Simulation summary

Formula & Space group & System & Method & Remark & Result \\
\hline
bare Ge(100), with buckled dimers (p(2×2)) & - & band of the rock of CH3 bonded to N (mixed with the antisymmetric deformation of CH3 bonded to N; the highest in wavenumber of 3 such; 4 modes per cell) at the reacting site after the step Hf(NMe2)4 → Hf(NMe2)3* + NMe2*, 1.3 nm² cell & r2SCAN+rVV10 & the product may have lower forms & harmonic wavenumber of the band's lowest mode 1236 cm-1; harmonic wavenumber of the band's highest mode 1280 cm-1 \\
amorphous In-Zn oxide (In:Zn = 5:1) & - & O atom (bonded to 2 In and 1 Zn; 2.89 Å from the defect) at interstitial H (charge -1; as a hydroxyl; nearest metals In at 2.6 Å, In at 2.6 Å, In at 2.7 Å, Zn at 2.9 Å and In at 2.9 Å) & r²SCAN & not checked against measurements; a learned potential made the glass; it may ionize in a larger cell; metals trap two of the electrons, and in HSE06 such forms are almost never as stable as charge +1; includes a lasting rearrangement of the glass; without the cell's charged background, about 0.2 eV higher per unit of positive charge; with the core hole its sign may differ & initial-state O 1s binding-energy shift (relative to its element's mean in the defect-free film) -0.79 eV; initial-state O 1s binding-energy shift (relative to the same atom without the defect) -0.30 eV \\
zinc-blende GeSi & F-43m & Mg on Si's site, ordered model, neutral, 2 unpaired electrons, 1e20 defects/cm³ & HSE06 (partly with r2SCAN force constants) + T-matrix and Boltzmann transport & the same calculation in r2SCAN missed its lab check; leaves out scattering by the defect's spin or reorientation; the change in the bonds probably reaches beyond the atoms calculated; rough, as its electronic state depends on the k-points; the real, disordered material conducts heat much less well & mean phonon-defect scattering rate from the force-constant change alone (0.5 THz) 0.046 ns⁻¹; mean phonon-defect scattering rate from the force-constant change alone (1 THz) 0.86 ns⁻¹; mean phonon-defect scattering rate from the force-constant change alone (1.5 THz) 7.0 ns⁻¹; mean phonon-defect scattering rate from the force-constant change alone (2 THz) 170 ns⁻¹; mean phonon-defect scattering rate from the force-constant change alone (3 THz) 100 ns⁻¹; mean phonon-defect scattering rate from the force-constant change alone (4 THz) 83 ns⁻¹ \\
elementary step cyclo[CH$_{2}$CH$_{2}$CH$_{2}$CH$_{2}$CH$_{2}$]* → cyclo[CH$_{2}$CH$_{2}$CH$_{2}$CH$_{2}$CH]* + H* on the Rh(100) surface & - & - & rev-vdW-DF2 & not checked against measurements & reaction energy (each species adsorbed separately) -0.10 eV \\
amorphous HfO$_{2}$ with 6.7 F atoms/nm² & - & C atom (bonded to 3 H and Al; C-Al 1.94 Å) of intact adsorbed AlMe3, coverage = 0.84/nm2 & HSE06 ΔSCF on r2SCAN+rVV10 geometries & not checked against measurements; one small patch, and a learned potential made the glass; the surface is metastable, as it has a lower form & core-level C 1s binding-energy shift (relative to C bonded to 3 H and Al in gaseous AlMe3) -1.15 eV \\
hydroxyl-covered monoclinic ZrO$_{2}$(-111) with a bridging OH density of 4.5 × 10¹⁴ cm⁻² & - & surface Zr atom (bonded to 6 O and H; 1.3 Å below the adsorbate-free surface's top heavy atom) beside intact adsorbed SiH2I2, coverage = 0.75/nm2 & HSE06 ΔSCF on r2SCAN+rVV10 geometries & its lab check passed, but had no case like this; its calibration, in a metal, may not carry over; at best metastable, as a reacted form is lower; a bond of the surface opens; less sure for a transition metal in a compound & core-level Zr 3d5/2 binding energy (from the vacuum level of the adsorbate-free surface, calibrated to one measured line) 186.33 eV \\
Co-decorated (21-31) twin boundary of hcp-Ru & - & segregant areal density 1.07 nm^-2 & r²SCAN & this method missed its lab check & segregation energy from its most stable site in bulk Ru (negative if bound) (most stable site) -0.51 eV \\
amorphous indium-gallium oxide (2:1 In:Ga) & - & O atom (bonded to 3 In and 1 Ga; 3.78 Å from the defect) at an O vacancy holding two H (charge 0; as two H on metals; the missing O was bonded to 1 In and 2 Ga; nearest metals Ga at 2.0 Å, Ga at 2.1 Å, In at 2.4 Å, In at 2.9 Å and Ga at 3.6 Å) & LAK on r2SCAN geometries & such values missed their lab check; a learned potential made the glass & quadrupole coupling C_Q of ¹⁷O -2.64 MHz \\
hexagonal lanthanum oxide & - & defect pair of germanium on the lanthanum site and germanium on the lanthanum site ($\mathrm{Ge_{La}}$–$\mathrm{Ge_{La}}$), charge state -2, at the O site coordinated by 4 La at 2.37–2.45 Å & r²SCAN & - & Bader charge of O (one atom 4.6 Å from the defect's centre) -1.37 e; Bader charge of O (one atom 4.9 Å from the defect's centre) -1.41 e; Bader charge of La (one atom 4.9 Å from the defect's centre) 2.08 e; Bader charge of O (one atom 5.2 Å from the defect's centre) -1.41 e; Bader charge of La (one atom 5.9 Å from the defect's centre) 2.09 e; Bader charge of O (one atom 6.2 Å from the defect's centre) -1.42 e \\
amorphous indium-zinc oxide (1:1 In:Zn) & - & O atom (bonded to 2 In and 2 Zn; 3.88 Å from the defect) at an O vacancy (charge +2; the missing O was bonded to 2 In and 2 Zn; nearest metals Zn at 2.4 Å, In at 2.5 Å, Zn at 2.7 Å, In at 2.8 Å and Zn at 2.9 Å) & r²SCAN & not checked against measurements; a learned potential made the glass; without the cell's charged background, about 0.2 eV higher per unit of positive charge; with the core hole its sign may differ & initial-state O 1s binding-energy shift (relative to its element's mean in the defect-free film) 0.14 eV; initial-state O 1s binding-energy shift (relative to the same atom without the defect) 0.01 eV \\
(111)-oriented bixbyite In$_{2}$O$_{3}$ with a bare surface & - & surface O atom (bonded to 3 In, and to Si of the adsorbate; 0.2 Å above the adsorbate-free surface's top heavy atom) beside reacted SiF4 (split into F3Si (on O) and F (on In)), coverage = 0.56/nm2 & r2SCAN ΔSCF on r2SCAN+rVV10 geometries & its lab check passed, but had no case like this; other products may be lower & core-level O 1s binding energy (from the vacuum level of the adsorbate-free surface, calibrated to one measured line) 536.78 eV; core-level O 1s binding-energy shift (relative to the substrate's own line) 1.84 eV; initial-state part of the O 1s shift (relative to the substrate's own line) 0.78 eV; final-state (screening) part of the O 1s shift (relative to the substrate's own line) 1.06 eV \\
OH⁻/N(CH$_{3}$)$_{4}$⁺ etching of the Si-H bond of the SiH(GeH$_{3}$)$_{2}$-H cluster (model for SiGe) in water & - & extra explicit H2O: 3, etchant: 1 mol/L, preassociated, mechanism: associative & ωB97M-V/SMD//B3LYP-D4 & this method missed its lab check & electronic energy of the reactant complex relative to the separated reactants -28.1 kJ/mol; electronic energy of the first transition state relative to the separated reactants (Si-O forms) -19.8 kJ/mol; electronic energy of the first intermediate relative to the separated reactants (adduct) -42.3 kJ/mol; electronic energy of the second intermediate relative to the separated reactants (with the bond broken and a new group on the center) 3.5 kJ/mol; electronic energy of the third transition state relative to the separated reactants (H transfer) 5.5 kJ/mol; electronic energy of the product complex relative to the separated reactants -98.1 kJ/mol \\
amorphous Al$_{2}$O$_{3}$ on an amorphous SiO$_{2}$ substrate & - & O atom (bonded to 2 Al at 1.68 to 1.74 Å with an angle of 125°; 2.1 Å from the defect's centre; 1.7 Å into the amorphous Al2O3 from the interface) at an O vacancy (charge +2; 0.5 Å into the amorphous Al2O3 from the interface) in a stack & HSE & one small model of the interface; includes a wider rearrangement of the stack & intrinsic-atomic-orbital (IAO) charge of O (ground state) -0.94 e \\
wurtzite aluminum nitride & P6$_{3}$mc & tantalum interstitial ($\mathrm{Ta_{i}}$) & HSE & - & distance from the Ta atom to its nearest neighbour, N (charge -2) 2.04 Å \\
H loss from SiHI$_{2}$* to give SiI$_{2}$* and H* on the Si-terminated (210) facet of HfSi (axis convention b < c < a) & - & - & RPBE//rev-vdW-DF2 & an adsorbate has partly split & activation barrier from the adsorbed reactant 0.50 eV \\
CH$_{3}$OH* dissociation to CH$_{2}$OH* and H* on Ir(111) with 1.9 preadsorbed methylcyclopentadienyl groups per nm² & - & in-plane cell area 1.61 nm² & harmonic transition-state theory on optB88-vdW//rev-vdW-DF2 & the same calculation in rev-vdW-DF2 missed its lab check on clean surfaces' barriers & log10 of the forward rate constant in s⁻¹ (200 °C) 3.4; log10 of the forward rate constant in s⁻¹ (300 °C) 4.8; log10 of the forward rate constant in s⁻¹ (400 °C) 5.8; log10 of the backward rate constant in s⁻¹ (300 °C, per site at unit coverages) 5.5 \\